First-principles data

TlBa2Ta3O10 (P4/mmm) | r2SCAN+rVV10 | volume 15.1 Å³ per atom
Mg₄NiRh₆As₆ (#229) | DFT (r2SCAN) | volume 15.4 Å³ per atom
BaReO3 (P63/mmc), (21-30) surface | DFT (r2SCAN) | surface energy 1.30 J/m²
Sc₃Ti₁₃C₈ (#166), O at infinite dilution | DFT (r2SCAN) | heat of solution of O on C's site -6.63 eV | heat of solution of O on C's site at saturation -0.08 eV | change of volume by one atom of O on C's site -3.1 Å³